Calculated properties

* NaLiEu$_{2}$F$_{6}$ in R$\bar{3}$: r2SCAN+rVV10 ρ 5.89 g/cc, energy above the convex hull of competing phases 77 meV atom⁻¹, atomization energy per atom 4.93 eV/atom
* K$_{2}$Be$_{3}$SiAs$_{4}$ in Cm: r2SCAN+rVV10 ρ 3.56 g/cc, energy above the convex hull of competing phases 15 meV atom⁻¹, atomization energy per atom 3.50 eV/atom
* VI3 in P63/mcm: r2SCAN+U+rVV10 ρ 5.00 g/cc [experimental value: VI3 (phase not stated): density = 5.21 g/cm³ (298 K)]
* VMnSi4 in P4/mmm, no spin: PBE ρ 4.95 g/cc, atomization energy per atom 4.96 eV/atom, electronic DOS g(E$_{F}$) 0.69 per eV per atom